When BaMgO2 (P3121) is calculated with Boltzmann equation in the hybrid HSE06, the proportion of lattice thermal conductivity due to interband phonon tunnelling at 300 K (Boltzmann transport, HSE06) is 10.64 %, the HSE06 anisotropy ratio (max/min) of the lattice thermal conductivity at 300 K is 1, the κL along the lowest-κL direction (HSE06, 300 K) is 3.91 W/(m K), the mean fractional phonon linewidth ⟨Γ/ω⟩ at T = 300 K from HSE06 is 2.6 % and the direction-averaged lattice thermal conductivity κ_lat at 300 K from the HSE06 phonon BTE is 3.95 W/(m K).
We ran Boltzmann equation in the hybrid HSE06 on ZnBeS2 (R3m) and found that its proportion of lattice thermal conductivity due to interband phonon tunnelling at 300 K (Boltzmann transport, HSE06) is 0.37 %, its anisotropy factor κ_lat(max)/κ_lat(min) at T = 300 K from the BTE with the HSE06 hybrid functional is 1.25, its lowest principal lattice thermal conductivity (LTC) at 300 K from an HSE06 phonon BTE calculation is 22.39 W/(m K), its HSE06-BTE average phonon linewidth normalized by frequency at 300 K is 0.76 % and its average lattice thermal conductivity at 300 K (HSE06) is 26.08 W/(m K).
When SrCrF4 (I4/mcm) is calculated with Boltzmann equation in the hybrid HSE06, the proportion of lattice thermal conductivity due to interband phonon tunnelling at 300 K (Boltzmann transport, HSE06) is 9.03 % and the mean fractional phonon linewidth ⟨Γ/ω⟩ at T = 300 K from HSE06 is 3.4 %.
We ran Boltzmann equation in the hybrid HSE06 on Cd3BeS4 (I-42m) and found that its proportion of lattice thermal conductivity due to interband phonon tunnelling at 300 K (Boltzmann transport, HSE06) is 1.21 %, its anisotropy factor κ_lat(max)/κ_lat(min) at T = 300 K from the BTE with the HSE06 hybrid functional is 1.09, its lowest principal lattice thermal conductivity (LTC) at 300 K from an HSE06 phonon BTE calculation is 7.02 W/(m K), its HSE06-BTE average phonon linewidth normalized by frequency at 300 K is 1.23 % and its average lattice thermal conductivity at 300 K (HSE06) is 7.4 W/(m K).
When BeAl4S7 (Cc) is calculated with Boltzmann equation in the hybrid HSE06, the proportion of lattice thermal conductivity due to interband phonon tunnelling at 300 K (Boltzmann transport, HSE06) is 1.87 %, the anisotropy factor κ_lat(max)/κ_lat(min) at T = 300 K from the BTE with the HSE06 hybrid functional is 1.11, the lowest principal lattice thermal conductivity (LTC) at 300 K from an HSE06 phonon BTE calculation is 10.23 W/(m K), the HSE06-BTE average phonon linewidth normalized by frequency at 300 K is 0.74 % and the average lattice thermal conductivity at 300 K (HSE06) is 10.8 W/(m K).
We ran Boltzmann equation in the hybrid HSE06 on In2HfO5 (Pnma) and found that its proportion of lattice thermal conductivity due to interband phonon tunnelling at 300 K (Boltzmann transport, HSE06) is 27.73 %, its HSE06 anisotropy ratio (max/min) of the lattice thermal conductivity at 300 K is 1.4, its κL along the lowest-κL direction (HSE06, 300 K) is 2.05 W/(m K), its mean fractional phonon linewidth ⟨Γ/ω⟩ at T = 300 K from HSE06 is 6.1 % and its direction-averaged lattice thermal conductivity κ_lat at 300 K from the HSE06 phonon BTE is 2.55 W/(m K).
When Zn2SnGeP4 (I-4) is calculated with Boltzmann equation in the hybrid HSE06, the proportion of lattice thermal conductivity due to interband phonon tunnelling at 300 K (Boltzmann transport, HSE06) is 0.24 %, the anisotropy factor κ_lat(max)/κ_lat(min) at T = 300 K from the BTE with the HSE06 hybrid functional is 1.00, the lowest principal lattice thermal conductivity (LTC) at 300 K from an HSE06 phonon BTE calculation is 32.75 W/(m K), the mean fractional phonon linewidth ⟨Γ/ω⟩ at T = 300 K from HSE06 is 0.6 % and the direction-averaged lattice thermal conductivity κ_lat at 300 K from the HSE06 phonon BTE is 32.81 W/(m K).
When Be2BPN4 (I-4) is calculated with Boltzmann equation in the hybrid HSE06, the proportion of lattice thermal conductivity due to interband phonon tunnelling at 300 K (Boltzmann transport, HSE06) is 0.03 %, the anisotropy factor κ_lat(max)/κ_lat(min) at T = 300 K from the BTE with the HSE06 hybrid functional is 1.13, the lowest principal lattice thermal conductivity (LTC) at 300 K from an HSE06 phonon BTE calculation is 269.62 W/(m K), the HSE06-BTE average phonon linewidth normalized by frequency at 300 K is 0.10 % and the average lattice thermal conductivity at 300 K (HSE06) is 281.1 W/(m K).
When LaY7O12 (C2/c) is calculated with Boltzmann equation in the hybrid HSE06, the proportion of lattice thermal conductivity due to interband phonon tunnelling at 300 K (Boltzmann transport, HSE06) is 8.00 %, the anisotropy factor κ_lat(max)/κ_lat(min) at T = 300 K from the BTE with the HSE06 hybrid functional is 1.01, the lowest principal lattice thermal conductivity (LTC) at 300 K from an HSE06 phonon BTE calculation is 7.84 W/(m K), the HSE06-BTE average phonon linewidth normalized by frequency at 300 K is 1.60 %, the direction-averaged lattice thermal conductivity κ_lat at 300 K from the HSE06 phonon BTE is 7.87 W/(m K) and the isotropically averaged κph for 20 nm grains at 300 K at the HSE06 level is 2.6 W/(m K).
We ran Boltzmann equation in the hybrid HSE06 on CuAlSi2As4 (Pc) and found that its proportion of lattice thermal conductivity due to interband phonon tunnelling at 300 K (Boltzmann transport, HSE06) is 1.08 %, its anisotropy factor κ_lat(max)/κ_lat(min) at T = 300 K from the BTE with the HSE06 hybrid functional is 1.09, its lowest principal lattice thermal conductivity (LTC) at 300 K from an HSE06 phonon BTE calculation is 20.45 W/(m K), its HSE06-BTE average phonon linewidth normalized by frequency at 300 K is 0.53 % and its average lattice thermal conductivity at 300 K (HSE06) is 21.3 W/(m K).
When Hg2Ga4GeSiP8 (P-42m) is calculated with Boltzmann equation in the hybrid HSE06, the proportion of lattice thermal conductivity due to interband phonon tunnelling at 300 K (Boltzmann transport, HSE06) is 0.60 %, the anisotropy factor κ_lat(max)/κ_lat(min) at T = 300 K from the BTE with the HSE06 hybrid functional is 1.29, the lowest principal lattice thermal conductivity (LTC) at 300 K from an HSE06 phonon BTE calculation is 11.41 W/(m K), the HSE06-BTE average phonon linewidth normalized by frequency at 300 K is 0.51 %, the direction-averaged lattice thermal conductivity κ_lat at 300 K from the HSE06 phonon BTE is 13.65 W/(m K) and the isotropically averaged κph for 50 nm grains at 300 K at the HSE06 level is 3.8 W/(m K).
We ran Boltzmann equation in the hybrid HSE06 on magnesium germanium nitride (MgGeN2) (P41212) and found that its proportion of lattice thermal conductivity due to interband phonon tunnelling at 300 K (Boltzmann transport, HSE06) is 0.50 %, its anisotropy factor κ_lat(max)/κ_lat(min) at T = 300 K from the BTE with the HSE06 hybrid functional is 1.16, its κL along the lowest-κL direction (HSE06, 300 K) is 47.6 W/(m K), its HSE06-BTE average phonon linewidth normalized by frequency at 300 K is 0.52 % and its direction-averaged lattice thermal conductivity κ_lat at 300 K from the HSE06 phonon BTE is 50.16 W/(m K).
When HfSnO4 (Pmmm) is calculated with Boltzmann equation in the hybrid HSE06, the proportion of lattice thermal conductivity due to interband phonon tunnelling at 300 K (Boltzmann transport, HSE06) is 1.25 %, the anisotropy factor κ_lat(max)/κ_lat(min) at T = 300 K from the BTE with the HSE06 hybrid functional is 1.82, the lowest principal lattice thermal conductivity (LTC) at 300 K from an HSE06 phonon BTE calculation is 21.49 W/(m K), the HSE06-BTE average phonon linewidth normalized by frequency at 300 K is 1.06 %, the direction-averaged lattice thermal conductivity κ_lat at 300 K from the HSE06 phonon BTE is 28.33 W/(m K) and the isotropically averaged κph for 20 nm grains at 300 K at the HSE06 level is 8.9 W/(m K).
We ran Boltzmann equation in the hybrid HSE06 on Li4TaNb3O12 (R3) and found that its proportion of lattice thermal conductivity due to interband phonon tunnelling at 300 K (Boltzmann transport, HSE06) is 19.36 %, its anisotropy factor κ_lat(max)/κ_lat(min) at T = 300 K from the BTE with the HSE06 hybrid functional is 1.11, its lowest principal lattice thermal conductivity (LTC) at 300 K from an HSE06 phonon BTE calculation is 3.16 W/(m K), its HSE06-BTE average phonon linewidth normalized by frequency at 300 K is 3.44 % and its average lattice thermal conductivity at 300 K (HSE06) is 3.3 W/(m K).
When InGa5N6 (R3) is calculated with Boltzmann equation in the hybrid HSE06, the proportion of lattice thermal conductivity due to interband phonon tunnelling at 300 K (Boltzmann transport, HSE06) is 0.13 %, the anisotropy factor κ_lat(max)/κ_lat(min) at T = 300 K from the BTE with the HSE06 hybrid functional is 1.06, the lowest principal lattice thermal conductivity (LTC) at 300 K from an HSE06 phonon BTE calculation is 84.09 W/(m K), the HSE06-BTE average phonon linewidth normalized by frequency at 300 K is 0.24 % and the average lattice thermal conductivity at 300 K (HSE06) is 87.4 W/(m K).